First-principles data

orthorhombic BrF₅ (Cmc2₁, No. 36), at 4.5 GPa
functional: HSE06+D3(BJ)
softest optical mode frequency at q = 0 (negative if unstable): -53.11 cm^-1

hexagonal Hf₆PtAl₂ (P-62m, No. 189)
functional: HSEsol
average volume per atom: 19.8 Å3/atom

orthorhombic B₂NP (Pmc2₁, No. 26), -2.4% biaxial strain in the (100) plane
functional: GFN1-xTB (tight binding)
calculated Eg^dir: 2.540 eV

monoclinic Ag₂Ga₂S₃Te (C2, No. 5), +1.5% biaxial strain in the (010) plane
functional: OFR2
average volume per atom: 23.2 Å3/atom

ZnHfN2 (P3m1), +4.5% uniaxial strain along [0001], other dimensions held
functional: hybrid DFT (HSE06)
calculated Eg^dir: 3.071 eV

cubic Rb2GeF6 (Fm-3m)
functional: DFT (r2SCAN)
remark: doubtful
harmonic average of the effective mass of holes over crystal directions: 7.116 mₑ

orthorhombic Nb₂Mo₄CuPt (Pmmm, No. 47)
functional: hybrid DFT (HSE06)
DOS within ~0.2 eV of EF: 0.777 states/eV per atom

hexagonal TiS (P-6m2, No. 187)
functional: HSEsol+SOC
calculated E_gap: 0.00 eV